First-principles data

When a Te-on-I substitution in hexagonal SrHOI (space group No. 186) (sublattice concentration 1/8) is calculated with r2SCAN, the cell spin magnetic moment is 1 μ_B and the maximum local spin moment is 0.579 μ_B.
When the (001) tetragonal Ta4NbC4 surface (space group No. 87) (8.9 Å thick layer) is calculated with HISS+SOC, the WF is 3.68 eV.
We ran rVV10 on orthorhombic YTeBr (space group No. 59) and found that its harmonic average of the effective mass of holes over crystal directions is 0.473 m0, its modulus of rigidity (Hill average) is 9.56 GPa, its modulus of elasticity (Hill average) is 25.49 GPa and its isotropic Poisson ratio (VRH) is 0.333.
We ran PBEsol on the (100) monoclinic Zr6B2CS3 surface (space group No. 12) (15.0 Å thick layer) and found that its theoretical band gap is 0.00 eV.
When Zr substituting for Sr in SrCr2P2 (space group I4/mmm) (1 in 5) is calculated with PBEsol, the density of states N(E) averaged over approximately EF ± 0.4 eV is 0.829 states/eV per atom, the cell spin magnetic moment is 0.000 μ_B and the maximum local spin moment is 1.356 μ_B.
When the (10-11) trigonal Y3Co2 surface (space group No. 164) (9.8 Å thick layer) is calculated with HSE06, the WF is 2.92 eV.
We ran PBEsol on tetragonal FeCu2Al4 (space group No. 139) and found that its atomic volume is 13.7 Å3/atom.
When a neutral P vacancy (site 2 of 3) in Al8P3As4Sb (space group Pm) (64-atom cell, from the pure elements) is calculated with PET-OMat-S (machine-learned potential), the E_f is 3.60 eV.
We ran AM05 on the (001) surface of SrAgBi (space group Pnma) (12.7 Å film) (remark: doubtful: it includes the strain energy of another functional's geometry) and found that its surface energy is 0.84 J/m2.
We ran PBEsol on a neutral vacant Ta site in trigonal Ba3Ta2TiO9 (space group No. 164) (45-atom cell, chemical potentials of the pure elements) and found that its E_f is 2.09 eV.
We ran TM on tetragonal Cs2SnCl2I2 (space group No. 139) and found that its harmonic average of the effective mass of holes over crystal directions is 0.296 m0.
When the (010) monoclinic YInSe3 surface (space group No. 11) (8.3 Å thick layer) is calculated with PBEsol, the EA is 4.36 eV.